{"compound": "CH2C* → CHC* + H* on the Si/Ti-terminated C54-TiSi2(131) surface (lattice parameters a < b < c)", "method": "RPBE//rev-vdW-DF2", "remark": "not checked against measurements", "reaction energy (each species adsorbed separately) [eV]": 0.68}
{"compound": "the reaction Mo(NH2)F4* + H* → Mo(NH2)F3* + HF* on Mo/N-terminated β-Mo2N(001)", "method": "r²SCAN+rVV10//rev-vdW-DF2", "remark": "this method puts whole depositions too far uphill; may include the slab's own magnetism", "reaction energy (each species adsorbed separately) [eV]": 1.26}
{"compound": "elementary step *CuO → *Cu + *O on Cu(111)", "method": "RPBE//rev-vdW-DF2", "remark": "this method puts whole depositions too far uphill", "reaction energy (each species adsorbed separately) [eV]": -0.14}
{"compound": "breakdown of CH2C(O)CHCC already adsorbed on ruthenium (10-11) into CCCHCO* and CH2*", "method": "rev-vdW-DF2", "remark": "not checked against measurements", "reaction energy (each species adsorbed separately) [eV]": 0.11}